Simulation summary

r2SCAN run on tetragonal LiZr₄N₅ (I4/m) finished: minimum plasma energy over polarizations = 4.34 eV, second-highest principal plasma energy divided by the highest = 0.71, fraction of incident solar radiation absorbed by a flat surface = 48 %, luminous transmittance in daylight (200 nm film) = 2 %, LSPR quality factor −ε′/ε″ (λ = 555 nm) = 0.00, R(555 nm) = 12 %